First-principles data

r²SCAN+rVV10 with PBEsol's Born charges and ε∞ run on perovskite LaGaO3, stress-free, space group Pnma, pseudocubic axes a ≤ b ≤ c, single domain at 0 K and fixed strain (remark: not checked against measurements) finished: permittivity between fields of ±1 MV/cm (along c) = 27.2, polarization induced by 1 MV/cm (along c) = 2.32 μC/cm², energy density stored at 1 MV/cm (along c) = 1.15 J/cm³
DFT-LDA run on perovskite-structured LaLuO₃, stress-free Pnma structure, pseudocubic axes a ≤ b ≤ c, single domain, 0 K, constant strain (remark: not checked against measurements) finished: permittivity between fields of ±1 MV/cm (along a) = 33.9, polarization induced by 1 MV/cm (along a) = 2.92 μC/cm², energy density stored at 1 MV/cm (along a) = 1.47 J/cm³
DFT-LDA run on perovskite superlattice with SrTiO₃ and CaZrO₃ layered parallel to the (001) plane, 1 and 1 cation planes in turn, stress-free, space group Pc, pseudocubic axes a ≤ b, single domain at 0 K and fixed strain (remark: the same calculation in r2SCAN+rVV10 missed its lab check; the cell is polar, so this may be a frozen ferroelectric's response; omits the quantum motion that keeps real SrTiO3 non-polar) finished: permittivity between fields of ±1 MV/cm (normal to the layers) = 80.1, polarization induced by 1 MV/cm (normal to the layers, in the stiffer sense) = 5.91 μC/cm², energy density stored at 1 MV/cm (normal to the layers, in the stiffer sense) = 2.84 J/cm³, polarization induced by 1 MV/cm (normal to the layers, in the softer sense) = 8.11 μC/cm², energy density stored at 1 MV/cm (normal to the layers, in the softer sense) = 4.35 J/cm³
r²SCAN+rVV10 with PBEsol's Born charges and ε∞ run on perovskite SrHfO3 with 1 Mg for Hf and 2 La for Sr in 8 formula units, lowest arrangement found, stress-free, space group P1, pseudocubic axes a ≤ b ≤ c, single domain at 0 K and fixed strain (remark: not checked against measurements) finished: permittivity between fields of ±1 MV/cm (along a) = 26.6, polarization induced by 1 MV/cm (along a, in the stiffer sense) = 2.27 μC/cm², energy density stored at 1 MV/cm (along a, in the stiffer sense) = 1.12 J/cm³, polarization induced by 1 MV/cm (along a, in the softer sense) = 2.27 μC/cm², energy density stored at 1 MV/cm (along a, in the softer sense) = 1.14 J/cm³